Simulation summary

r2SCAN on HSE06 geometries predicts that Si(Ga)-V(Ga) in wurtzite gallium mononitride (P63mc) (charge +1, spin 3/2, about C1 symmetry, nucleus: Ga with 4 N at 1.92 to 1.98 Å, 4.75 Å from the atom with the most spin) (remark: a state with opposed spins is lower; the ground state is unsure; the isotropic part lacks core polarization; in a test radical the isotropic part was over 25% off the all-electron value) has an isotropic hf interaction constant a of ⁶⁹Ga of -35.7 MHz and a ⁶⁹Ga anisotropic hyperfine parameter b (A∥ = a + 2b) of 0.34 MHz.